Simulation summary

With r2SCAN+rVV10, we obtain for a Ni atom (in C5H7NiO2; bonded to 2 O, and to 2 Si of the surface) of the adsorbed product of the step Si-H* + Ni(acac)2 → Si-Ni(acac)* + Hacac on Si(100)-(2×1), with one H on each dimer atom (coverage 0.85 per nm²) (remark: the product may have lower forms) a Ni-O bond length (min) of 1.84 Å, a longest Ni–O bond of 1.90 Å, a minimum adsorbate–substrate bond length d(Ni–Si) of 2.11 Å, a longest Ni–Si bond length to the surface of 2.37 Å and a height along the surface normal, measured from the adsorbate-free slab's topmost heavy atom of 1.0 Å.